We ran B3LYP-D4/C-PCM on the third transition state in the aqueous cleavage of the Ge-Cl bond of Ge(OH)3-Cl by H3PO4 (3 further explicit waters, etchant at 1 mol/L, associative path; at this point: Ge-Cl breaks and H transfer) and found that its internuclear distance of the scissile Ge–Cl bond to the leaving group is 2.496 angstrom and its imaginary-mode frequency νi (magnitude) is 434 cm⁻¹.

We ran ωB97X-D3(BJ) on the GeCl4 + SiH2Cl2 → GeHCl3 + SiHCl3 ligand-exchange transition state in the gas phase (via the spin-singlet route) and found that its d(Ge–Cl) of the breaking bond is 2.34 angstrom, its Mayer bond index of the breaking Ge···Cl bond is 0.58, its d(Si–H) of the breaking bond is 1.65 angstrom, its Mayer bond index of the breaking Si···H bond is 0.47, its d(Ge–H) of the forming bond is 1.71 angstrom and its Mayer bond order (MBO) of the Ge–H bond being formed is 0.45.

We ran ωB97X-D3(BJ) on gaseous GeCl(NH2)2⁻ (singlet, anion of: diamidochlorogermanium) and found that its distance between the germanium and chlorine atoms is 2.469 angstrom, its central atom–ligand distance d(Ge–N) is 1.905 angstrom, its Cl–Ge–N valence angle is 96 degrees and its ∠N–Ge–N is 95 degrees.

We ran PBE0-D3(BJ) on gaseous GeCl3(OSiH3) and found that its distance from the central Ge to the ligand Cl atom is 2.116 angstrom, its distance from the central Ge to the ligand O atom is 1.728 angstrom, its intrinsic atomic orbital partial charge on the central germanium is 1.21 e and its Bader charge of the central Ge atom is 2.15 e.